Computed values

| Crystal | Space group | System | Method | Remark | Result |
|---|---|---|---|---|---|
| P2Zr | Pnma | p-type transport | r²SCAN+SOC | The undoped crystal's own electrons and holes change the coefficient by 10 μV/K or more up to 10²¹ per cm³ at 300 K, up to 10²¹ at 600 K and up to 10²¹ at 900 K, and the second set's often at heavier doping and lower temperature too. Those values, of which some even have their sign reversed, hang on the overlap, and on giving electrons and holes the same relaxation time. r2SCAN can close a real gap. HSE06 gives these bands no gap | 300 K Seebeck coefficient when doped to 1e+18 carriers per cubic centimeter -2 uV/K; 300 K Seebeck coefficient when doped to 1e+19 carriers per cubic centimeter -2 uV/K |
| Al2CNOSc | R-3m | - | DFT-r2SCAN | - | conduction-band polaron mass 2.5 m₀ |
| Ge3N4 | I-43d | at 600 K | DFT-r2SCAN | - | frequency at 50% cumulative lattice thermal conductivity for 100 nm grains 160 cm-1; frequency at 90% cumulative lattice thermal conductivity for 100 nm grains 315 cm-1 |
| ZrAg2Au | I-4m2 | - | DFT-r2SCAN | - | magnitude of the Au quadrupole coupling constant 135 MHz; highest NQR transition frequency for Au 67.5 MHz |
| thallium(0001) in contact with β-silicon nitride-structured silicon nitride (0001) | - | - | r²SCAN+rVV10 | this method failed its lab check | Young contact angle θY 72 degrees |
| AuBaSc | P4/nmm | - | DFT-r2SCAN | - | main component Vzz of the EFG tensor at Au -3.72 ×10²¹ V/m²; electric field gradient asymmetry η at the gold nucleus 0.00; magnitude of the Au quadrupole coupling constant 49.2 MHz; highest NQR transition frequency for Au 24.6 MHz |
| Ba2CuO6Os | I4/mmm | osmium-189 Mössbauer spectra | DFT-r2SCAN | - | Os quadrupole coupling constant -6.23 mm/s; main component Vzz of the EFG tensor at Os -8.74 ×10²¹ V/m²; electric field gradient asymmetry η at the osmium nucleus 0.00 |
| BaIn2Sr3 | Pmc21 | - | DFT-r2SCAN | - | main component Vzz of the EFG tensor at Ba 6.00 ×10²¹ V/m²; electric field gradient asymmetry η at the barium nucleus 0.47; magnitude of the Ba quadrupole coupling constant 34.2 MHz; highest NQR transition frequency for Ba 17.7 MHz |
| F6MnPd | R-3 | - | r²SCAN+U | - | average Bader charge of Mn 2.26 e; average Bader charge of Pd 1.45 e; average Bader charge of F -0.62 e |
| Sr2GaTaO6 | I4/m | W on Ta's site | r²SCAN with HSE06 band edges | further charges may be stable | transition level ε(0/+) measured from the VBM 4.06 eV; transition level ε(0/+) measured down from the CBM 1.60 eV; transition level ε(-/0) measured from the VBM 4.49 eV; transition level ε(-/0) measured down from the CBM 1.17 eV; transition level ε(2-/-) measured from the VBM 5.49 eV; transition level ε(2-/-) measured down from the CBM 0.17 eV |
| AuGaHf | P-6m2 | - | DFT-r2SCAN | - | main component Vzz of the EFG tensor at Au 5.07 ×10²¹ V/m²; electric field gradient asymmetry η at the gold nucleus 0.00; magnitude of the Au quadrupole coupling constant 67.1 MHz; highest NQR transition frequency for Au 33.5 MHz |
| FSeTe | P-1 | - | r²SCAN+rVV10 | - | luminous transmittance T_lum for a 10 nm thin film 45 % |
| Ag2GeHgS4 | I-42m | Cr_Ge | DD-RSH-CAM | - | transition level ε(-/0) measured from the VBM 0.72 eV; transition level ε(-/0) measured down from the CBM 0.85 eV |
| IrMnTaZn | I-4m2 | iridium-193 Mössbauer spectra | DFT-r2SCAN | - | quadrupole splitting (QS) at the Ir site -0.04 mm/s; main component Vzz of the EFG tensor at Ir -0.26 ×10²¹ V/m²; electric field gradient asymmetry η at the iridium nucleus 0.00 |
| Ir4InSb12 | Im-3 | - | DFT-r2SCAN | - | main component Vzz of the EFG tensor at Ir -2.08 ×10²¹ V/m²; electric field gradient asymmetry η at the iridium nucleus 0.00; magnitude of the Ir quadrupole coupling constant 41.0 MHz; highest NQR transition frequency for Ir 20.5 MHz |
| MgRu3Si2 | P4/mmm | - | DFT-r2SCAN | - | energy of the lowest-lying plasmon 21.78 eV; hyperbolic spectral bandwidth Δ(ħω) 0.00 eV |